Computed values

TM gives orthorhombic LaYBi [Fmmm] a density of states within about 0.4 eV of the Fermi energy of 0.938 states/eV per atom.
LAK predicts that hexagonal Hf₆Se₅S [P6̄2m] has a density of states within about 0.4 eV of the Fermi energy of 0.294 states/eV per atom.
r²SCAN predicts that tetragonal ZrAg₅ [P4/mmm] has a density of states within about 0.4 eV of the Fermi energy of 0.494 states/eV per atom.
LAK gives tetragonal ZrNbN₂ [P4/mmm] a density of states within about 0.4 eV of the Fermi energy of 0.468 states/eV per atom.
optB86b-vdW predicts that Sn3VS7Te [P3m1] has a density of states within about 0.4 eV of the Fermi energy of 0.267 states/eV per atom, a spin polarisation near the Fermi level of 62.52 % and a maximum local spin moment of 1.364 μB.
AM05 gives orthorhombic W₂Al₂S₇O [Imm2] (remark: doubtful) a density of states within about 0.4 eV of the Fermi energy of 0.303 states/eV per atom.
GGA-PBEsol predicts that orthorhombic SrRh₂GeAs [Fmm2] has a density of states within about 0.4 eV of the Fermi energy of 0.563 states/eV per atom and a maximum zone-centre phonon frequency ω_max of the modelled cell of 253.6 cm-1.
GAM predicts that monoclinic Ni₅Pd₃Ag₂ [C2] has a density of states within about 0.4 eV of the Fermi energy of 1.493 states/eV per atom, a spin polarisation near the Fermi level of -76.81 %, a maximum local spin moment of 0.847 μB and a mixing energy relative to Pd₄Ag and Ni₄Ag in the Immm structure of 50.83 meV/atom.
HISS predicts that tetragonal ordered Mo₂Si₀.₅Ge₀.₅ [I422] has a density of states within about 0.4 eV of the Fermi energy of 0.565 states/eV per atom and a maximum zone-centre phonon frequency ω_max of the modelled cell of 445.2 cm-1.
r²SCAN predicts that monoclinic Sc₆In₂GaS₃ [C2/m] has a density of states within about 0.4 eV of the Fermi energy of 0.456 states/eV per atom, a maximum zone-centre phonon frequency ω_max of the modelled cell of 361.1 cm-1 and a mixing energy relative to Sc₂InS and Sc₂GaS in the R3̄m structure of 19.63 meV/atom.
vdW-DF-cx gives monoclinic Ta₉Sn₂Pb [C2/m] (ε_biax = -3.6% in the (100) plane, all other strains zero) a density of states within about 0.4 eV of the Fermi energy of 0.633 states/eV per atom.
LDA gives tetragonal ordered Hf₀.₂₅Zr₀.₇₅VGe [I4mm] a density of states within about 0.4 eV of the Fermi energy of 0.513 states/eV per atom.